Computed values

According to DFT (r2SCAN), the (011) surface of V5C2 (P-1) has a vacuum work function of 3.5 eV.
At the PBE0 level, SrCu2O2 (I41/amd) shows an optical dielectric constant of 4.67, a wavenumber of the lowest optical phonon at the Γ point of 69 1/cm and a highest phonon frequency at Γ with the non-analytical term correction of 653 1/cm.
At the r²SCAN+D3 level, Cl6VZr (P-31c, no. 163) shows an atomic volume of 24 Å³/atom.
According to r²SCAN+U, FeNaO4Sn (Pnma, no. 62) has a net spin moment of 0.0 μB per atom.
According to DFT (r2SCAN), NbSnTi2(010) (Cmcm, no. 63) has a vacuum work function of 4.5 eV.
At the Boltzmann equation in the hybrid HSE06 level, FNaO6SrTa2 (Imma, no. 74) shows a mean relative phonon linewidth at 300 K (BTE, HSE06) of 10.43 %.
According to G₀W₀@r²SCAN, Sr3Ga4O9 (P-1) has a minimum vertical gap from one-shot GW before the excitonic correction of 5.59 eV.
At the DFT (r2SCAN) level, the (100) surface of LiSr3Ti5Ta3O21 (Cmc21) shows a surface formation energy of 1.1 J m-2.
At the r²SCAN with the coupling to phonons level, Dy4PdGa12 (Im-3m) shows a Sommerfeld constant γ from r2SCAN of 10.79 mJ/(mol K²).
According to DFT (r2SCAN), the (001) surface of Li3Sr3Ni4N4 (Immm) has a surface formation energy of 0.7 J m-2.
According to DFT (r2SCAN), HfRh2 (Pnma, no. 62) has an atomic volume of 16 Å³/atom.
At the r²SCAN+rVV10 level, Sr2P2Se6 (P21/c) shows a largest eigenvalue of κ_lat (r2SCAN, phonon BTE, T = 300 K) of 1.58 W m-1 K-1.